DFT results

When a 2D form of BiSbSe3 (space group No. 160) (2 monolayers) is calculated with HSE06@PBE, the calculated band gap is 0.6 eV.